Simulation summary

* OH-terminated amorphous SiO<sub>2</sub> (4.1 OH nm⁻²), reaction [CHO2]* + Hf(NMe2)4 → NMe2* + [CHO2]Hf(NMe2)3 (Hf(NMe2)4 = tetrakis(dimethylamido)hafnium) at a full inhibitor layer of HCOOH (bound by HCOOH + OH* → CHO2* + H2O; 4.1 per nm²), less one molecule per cell,, 1.45 nm² supercell, gas pressure 10 Pa: transition-state theory on rev-vdW-DF2//r2SCAN+rVV10 (remark: not checked against measurements; a higher saddle may lie on the way; one patch of a glass that a learned potential made; the slab has a lower form; with estimated vibrations) log10(net TOF / s⁻¹) at 150 °C, without competing reactions -8.0, log10(net TOF / s⁻¹) at 250 °C, without competing reactions -7.5, log10(net TOF / s⁻¹) at 350 °C, without competing reactions -7.1
* t-phase Hf<sub>0.5</sub>Zr<sub>0.5</sub>O<sub>2</sub> (P42/nmc) doped with 3.12% Al (cation-site basis) and 1.56% F (anion-site basis), relaxed lattice parameters and positions (zero stress), one Zr<sub>16</sub>Hf<sub>15</sub>AlO<sub>63</sub>F SQS, no configurational averaging: hybrid DFT (HSE06) (remark: the same calculation in r2SCAN+rVV10 missed its lab check; the tetragonal cell is distorted, and is tetragonal only on average; functionals disagree widely) ⟨ε^S⟩, static relative permittivity 29.3, ε<sub>min</sub>^S (static, smallest principal value) 18.3, intermediate principal value of the clamped static dielectric tensor 34.4, largest principal static ε<sub>r</sub> at constant strain 35.3